DFT results

According to r2SCAN+rVV10, the 119Sn Mössbauer effect in triclinic P15Sn (P-1, no. 2) has a δ_IS (Sn, rel. to CaSnO3 or SnO2) of 3.43 mm/s, a quadrupole splitting (QS) at the Sn site of 0.86 mm/s, a V_zz(Sn) of -10.0 ×10²¹ V/m² and an EFG asymmetry parameter η at the Sn site of 0.46.

At the DFT (r2SCAN) level, the 119Sn Mössbauer effect in trigonal GaO6SnTa (P-31c, no. 163) shows a δ_IS (Sn, rel. to CaSnO3 or SnO2) of 0.01 mm/s, a quadrupole splitting (QS) at the Sn site of 0.04 mm/s, a V_zz(Sn) of -0.44 ×10²¹ V/m² and an EFG asymmetry parameter η at the Sn site of 0.00.

According to DFT (r2SCAN), the 119Sn Mössbauer effect in trigonal Ag6SnSr2 (P-3m1, no. 164) has a δ_IS (Sn, rel. to CaSnO3 or SnO2) of 1.87 mm/s, a quadrupole splitting (QS) at the Sn site of -0.79 mm/s, a V_zz(Sn) of 9.50 ×10²¹ V/m² and an EFG asymmetry parameter η at the Sn site of 0.00.

According to DFT (r2SCAN), the 119Sn Mössbauer effect in tetragonal HfSn2Zr3 (P-4m2, no. 115) has a δ_IS (Sn, rel. to CaSnO3 or SnO2) of 1.64 mm/s, a quadrupole splitting (QS) at the Sn site of 0.29 mm/s and an EFG asymmetry parameter η at the Sn site of 0.26.

At the DFT (r2SCAN) level, the 119Sn Mössbauer effect in hexagonal IrMg3Pd2Sn3 (P-62m, no. 189) shows a δ_IS (Sn, rel. to CaSnO3 or SnO2) of 1.99 mm/s, a quadrupole splitting (QS) at the Sn site of 1.20 mm/s, a V_zz(Sn) of -12.7 ×10²¹ V/m² and an EFG asymmetry parameter η at the Sn site of 0.93.

According to r2SCAN+rVV10, the 119Sn Mössbauer effect in monoclinic BrI2KSn (P21/m, no. 11) has a δ_IS (Sn, rel. to CaSnO3 or SnO2) of 3.85 mm/s, a quadrupole splitting (QS) at the Sn site of 0.54 mm/s, a V_zz(Sn) of -6.57 ×10²¹ V/m² and an EFG asymmetry parameter η at the Sn site of 0.06.

At the r2SCAN+rVV10 level, the 119Sn Mössbauer effect in monoclinic Ba6N2Sn (C2/c, no. 15) shows a δ_IS (Sn, rel. to CaSnO3 or SnO2) of 1.99 mm/s, a quadrupole splitting (QS) at the Sn site of -0.41 mm/s, a V_zz(Sn) of 4.93 ×10²¹ V/m² and an EFG asymmetry parameter η at the Sn site of 0.10.

At the r2SCAN+rVV10 level, the 119Sn Mössbauer spectrum of Sr5SnTe6 (C2/m) shows a δ_IS (Sn, rel. to CaSnO3 or SnO2) of 3.86 mm/s, a quadrupole splitting (QS) at the Sn site of 0.02 mm/s, a V_zz(Sn) of -0.192 ×10²¹ V/m² and an EFG asymmetry parameter η at the Sn site of 0.24.